First-principles data

SiH2I2 adsorbed on amorphous SiO2 with 4.1 OH per nm², coverage 0.69 per nm², intact
functional: rev-vdW-DF2//r²SCAN+rVV10
remark: the same calculation in r2SCAN+rVV10 missed its lab check; one small patch, and a learned potential made the glass; the surface is metastable, as it has a lower form
adsorption energy, negative when adsorption is favourable: -0.68 eV